## Si dangling bond (backed by two Si and one O) near the interface of SiO2 on Si(001) under 1.5% biaxial compression, 0.7 Å into the Si from interface 2, total charge 0, reaction: Si• + H2 → Si-H + H
DFT-r2SCAN results
remark: one path at one site in one model; the same calculation in HSE06 missed its lab check
reaction energy from separated reactants to separated products: 1.34 eV

## dangling bond on a Si atom back-bonded to two Si atoms and one Ge atom near the interface of nitrided SiO₂ with Si₀.₇₅Ge₀.₂₅(110) pseudomorphically strained to Si, 0.6 Å into the Si0.75Ge0.25 from interface 1, total charge 0, reaction: Si• + H2 → Si-H + H
DFT-HSE06 results
remark: one path at one site in one model; an end point may not be fully relaxed; this method missed its lab check
reaction energy from separated reactants to separated products: 1.10 eV

## a Si dangling bond (backed by three Si) near the interface of Al2O3 on Si(001), 0.5 Å into the Si from interface 2, the lower (001) face of Si against Al2O3, total charge 0, reaction: Si• + HF → Si-F + H
DFT-r2SCAN results
remark: one path at one site in one model; an end point may not be fully relaxed; not checked against measurements
reaction energy from separated reactants to separated products: 0.10 eV

## near-interface Si dangling bond with Si-Ge, Si-O and Si-Si back bonds in the stack of SiO₂ on Si₀.₅Ge₀.₅(001) biaxially strained to match Si, 0.7 Å into the Si0.5Ge0.5 from interface 2, total charge 0, reaction: Si• + H2 → Si-H + H
RPBE results
remark: one path at one site in one model; the same calculation in HSE06 missed its lab check
reaction energy from separated reactants to separated products: 1.46 eV

## Si dangling bond backed by two O and one Ge near the interface of SiO₂ on the (001) face of Ge, 1.1 Å into the amorphous SiO2 from interface 2, total charge 0, reaction: Si• + H2 → Si-H + H
RPBE results
remark: one path at one site in one model; the bonds that change differ from those named; an end point may not be fully relaxed; the same calculation in HSE06 missed its lab check
reaction energy from separated reactants to separated products: 1.04 eV

## C3≡Si• dangling bond near the SiO₂/4H-SiC(11̄00) interface, 0.2 Å into the 4H-SiC from interface 1, total charge 0, reaction: Si• + HF → Si-F + H
DFT-HSE06 results
remark: one path at one site in one model; not checked against measurements
reaction energy from separated reactants to separated products: -0.42 eV

## N DB with two Ga back bonds and one Al back bond near the Si₃N₄/Al₀.₂₅Ga₀.₇₅N interfaces on the polar faces, 0.8 Å into the Al0.25Ga0.75N from interface 2, the N face, (000-1), of Al0.25Ga0.75N against Si3N4, total charge 0, reaction: N• + H2 → N-H + H
HISS results
remark: one path at one site in one model; not checked against measurements
reaction energy from separated reactants to separated products: -0.37 eV

## a Si dangling bond (backed by two Si and one O) near the interface of HfO2 on Si(001), 0.6 Å into the Si from interface 2, the lower (001) face of Si against HfO2, total charge 0, reaction: Si• + H2 → Si-H + H
DFT-r2SCAN results
remark: one path at one site in one model; the same calculation in HSE06 missed its lab check
reaction energy from separated reactants to separated products: 1.06 eV

## a Ge dangling bond (backed by three Ge) near the interface of HfO2 on Ge(001), 0.7 Å into the Ge from interface 2, the lower (001) face of Ge against HfO2, total charge 0, reaction: Ge• + HF → Ge-F + H
r²SCAN+rVV10 results
remark: one path at one site in one model; not checked against measurements
reaction energy from separated reactants to separated products: 0.88 eV

## Si dangling-bond defect backed by Ge, O and Si, one each, near the interface of HfO₂/SiO₂ on Si₀.₅Ge₀.₅(001) strained to Si, 0.7 Å into the Si0.5Ge0.5 from interface 1, the upper (001) face of Si0.5Ge0.5 against SiO2, total charge 0, reaction: Si• + HF → Si-F + H
LC-ωPBE results
remark: one path at one site in one model; an end point may not be fully relaxed; not checked against measurements
reaction energy from separated reactants to separated products: -0.22 eV

## As DB (AsGaIn back-bonded) near Al₂O₃/In₀.₅Ga₀.₅As(001) with As termination, 1.4 Å into the In0.5Ga0.5As from interface 2, the lower As-terminated (001) face of In0.5Ga0.5As against Al2O3, total charge 0, reaction: As• + HCl → As-Cl + H
DFT-r2SCAN results
remark: one path at one site in one model; not checked against measurements
reaction energy from separated reactants to separated products: 1.85 eV

## triply O-backbonded Ge dangling bond near the interface of nitrogen-incorporated GeO₂ on Ge(001), 5.1 Å into the amorphous GeO2 from interface 1, total charge 0, reaction: Ge• + HCl → Ge-Cl + H
RPBE results
remark: one path at one site in one model; not checked against measurements
reaction energy from separated reactants to separated products: 1.62 eV